Simulation summary

At the HSE06 level, substitutional Ru on the Al site (Ru_Al) in AlAs shows a d_NN(Ru–As) at q = -2 of 2.44 Å and a Ru dopant offset from the lattice site at q = -2 of 0.01 Å.

At the HSE06 + Boltzmann transport with a constant relaxation time level, BaMg₂Sn₂ in P4/nmm, #129 (after r2SCAN structural relaxation) (remark: the same calculation in r2SCAN missed its lab check on Hall coefficients for a constant mean free path; a component's sign depends on the scattering that is assumed; may not be converged; so anisotropic that a polycrystal's value can lie far from the mean) shows an ordinary low-field Hall coefficient R_H for B ∥ a at 295 K (negative for electrons) of 13.8 ×10⁻¹⁰ m³/C, an ordinary weak-field Hall coefficient at 295 K with the field along the c axis (negative for electron-like carriers) of -0.409 ×10⁻¹⁰ m³/C and an ordinary ⟨R_H⟩ (295 K, B → 0, orientation average) of 9.05 ×10⁻¹⁰ m³/C.

According to r2SCAN, F on O's site in a stack of orthorhombic Hf0.5Zr0.5O2 between W(001) electrodes with 6.0 more O per nm² (N = 7.5×10¹³ cm⁻², 1.9 Å from the electrode's outermost plane at interface 2, site with 1 Hf and 2 W bonds) (remark: one site in one model; not checked against measurements) has a defect formation energy at the electrode Fermi level, referenced to F₂ and O₂ molecules of -0.21 eV.

According to DD-PBE0 on HSE06 geometries, a H–O defect pair (Hᵢ–Oᵢ) in α-Al₂O₃ in R3̄c, #167 (charge 0, spin 1/2, about C1 symmetry, nucleus: Al with 6 O at 1.84 to 2.06 Å, 1.89 Å from the atom with the most spin) (remark: this charge is never the stable one; the sign means little, as η is near 1) has a ²⁷Al C_Q of -5.41 MHz.